Calculated properties

monoclinic Mg<sub>31</sub>ZrC<sub>48</sub> [Cm]
functional: r2SCAN
net magnetic moment: 0.00 μB per atom